DFT results

| compound | space group | theory | result |
|---|---|---|---|
| Ba2Au4GeSb3 | P-4m2 | r²SCAN+rVV10 | absorptive part of the interband relative permittivity at 0.5 eV 66; absorptive part of the interband relative permittivity at 0.75 eV 31; absorptive part of the interband relative permittivity at 1 eV 23; absorptive part of the interband relative permittivity at 1.25 eV 17; absorptive part of the interband relative permittivity at 1.5 eV 12; absorptive part of the interband relative permittivity at 2 eV 15 |
| CrV5 | Cmmm, orthorhombic | DFT-r2SCAN | V 3d PDOS at E_F (states/eV/V atom) 1.14; Cr 3d PDOS at E_F (states/eV/Cr atom) 0.84 |
| AsBrF3Fr | C2/m, monoclinic | r²SCAN shifted to the HSE06 gap | index of refraction along a at a wavelength of 589 nm 1.66; refractive index n along [010] at λ = 589 nm 1.79; n(589 nm, E ⊥ ab) 1.81 |
| aluminum vanadate (AlVO4) | Cmcm, orthorhombic | DFT-r2SCAN | absolute value of the nuclear quadrupole coupling constant of vanadium 2.87 MHz; highest zero-field quadrupole resonance frequency of the V nuclei 0.616 MHz |
| ZnRh2Te4 | Fd-3m | r²SCAN+rVV10 | energy above the convex hull 52 meV per atom; cohesive energy E_c 3.77 eV atom⁻¹; ρ 7.46 g cm⁻³; spin-orbit-corrected formation energy per atom -0.424 eV atom⁻¹ |
| N2OZr2 | P1, triclinic | DFT-r2SCAN | ΔE_f -2.40 eV atom⁻¹ |
| C54 titanium disilicide | - | DFT-r2SCAN | average interband ε₂ between 800 and 2500 nm 21 |
| Pd2Pt9V | P4/mmm, tetragonal | DFT-r2SCAN | cell volume per atom 15.0 Å³ per atom |
| AsBr2IZn3 | Pm, monoclinic | r²SCAN+rVV10 | E(VB) − E(VB−1) 0.22 eV |
| Cs2H5Na3 | C2/m, monoclinic | DFT-r2SCAN | r2SCAN gap without SOC 3.62 eV |
| Fe3S4Tl2 | Ibam, orthorhombic | DFT-r2SCAN | number of electrons in occupied 6s states per Tl atom 1.9; thallium 6s band centre (filled states only, valence band top at zero) -5.28 eV; number of electrons in occupied 6p states per Tl atom 0.9; number of electrons in occupied 3d states per Fe atom 6.4; iron 3d band centre (filled states only, valence band top at zero) -3.28 eV; number of electrons in occupied 3p states per S atom 4.8 |
| MgMnIr4Ga2 | P4/mmm | DFT-r2SCAN | elastic stiffness constant C11 387 GPa; elastic stiffness constant C12 116 GPa; elastic stiffness constant C13 167 GPa; elastic stiffness constant C33 330 GPa; elastic stiffness constant C44 136 GPa; elastic stiffness constant C66 84.3 GPa |